Simulation summary

With r2SCAN ΔSCF on HSE06 geometries, we obtain for an As atom (bonded to 1 H at 1.52 Å, 1 Ga at 2.49 Å, 1 Al at 2.57 Å and 1 In at 2.79 Å; 1.0 Å into the In0.5Ga0.5As from the interface) in a stack of Al$_{2}$O$_{3}$ film on the As-terminated In$_{0.5}$Ga$_{0.5}$As(001) substrate (remark: atoms' shifts narrowly missed their lab check; one small model of the interface; the alloy is an ordered stand-in) an arsenic 3d binding energy minus its average over the interior of the In$_{0.5}$Ga$_{0.5}$As of 0.80 eV.